{"compound": "Zr2WNi", "space_group": "P4/mmm", "method": "r²SCAN", "interband part of Im ε(ω) at a photon energy of 3 eV": 15, "interband part of Im ε(ω) at a photon energy of 5 eV": 14}
{"compound": "monoclinic Be(NH₃)₂Cl₂", "space_group": "P2₁/c", "method": "r2SCAN+rVV10", "calculated electronic band gap [eV]": 6.0}
{"compound": "orthorhombic intermetallic FeNiPt₄", "space_group": "Cmmm", "method": "r²SCAN", "Fe–Pt nearest-neighbor distance [Å]": 2.61, "Ni–Pt nearest-neighbor distance [Å]": 2.61}
{"compound": "orthorhombic lithium silver fluoride (LiAg₂F₄)", "space_group": "Fddd", "method": "r²SCAN", "calculated E_g (insulating spin channel) [eV]": 2.75}
{"compound": "hexagonal EuYbSi₄N₇", "space_group": "P6₃mc", "method": "r²SCAN", "partial DOS of Eu 5d states at E_F per eV and Eu atom": 0.033, "partial DOS of Eu 4f states at E_F per eV and Eu atom": 4.13, "partial DOS of Yb 5d states at E_F per eV and Yb atom": 0.011, "partial DOS of Yb 4f states at E_F per eV and Yb atom": 3.82, "partial DOS of Si 3p states at E_F per eV and Si atom": 0.007, "partial DOS of N 2p states at E_F per eV and N atom": 0.049}
{"compound": "Ba2PuO3N", "space_group": "Immm", "method": "r²SCAN", "electron effective mass along the b axis [mₑ]": 6.3, "a-axis electron effective mass [mₑ]": 6.7, "m_e* along c [mₑ]": 9.3}
{"compound": "monoclinic intermetallic YNi₂Sn₂", "space_group": "C2/m", "method": "r²SCAN", "interband part of Im ε(ω) at a photon energy of 0.5 eV": 50, "interband part of Im ε(ω) at a photon energy of 0.75 eV": 34, "interband part of Im ε(ω) at a photon energy of 1 eV": 19, "interband part of Im ε(ω) at a photon energy of 1.25 eV": 14, "interband part of Im ε(ω) at a photon energy of 1.5 eV": 12, "interband part of Im ε(ω) at a photon energy of 2 eV": 12}
{"compound": "cubic potassium calcium fluoride (K₃Ca₄F₁₂)", "space_group": "Im3̄", "method": "r²SCAN", "occupation n_3p per K atom": 6.0, "E_F-referenced center of mass of the occupied K 3p partial DOS [eV]": -9.35, "occupation n_2p per F atom": 5.7, "E_F-referenced center of mass of the occupied F 2p partial DOS [eV]": -0.70}